Computed values

With LDA, we obtain for a (110)-stacked superlattice of SrO and BaO, both in the sodium chloride structure (alternating 2 and 2 cation planes, zero stress) (remark: not checked against measurements) an energy relative to 0.5 rock-salt SrO + 0.5 rock-salt BaO of 41.6 meV per formula unit.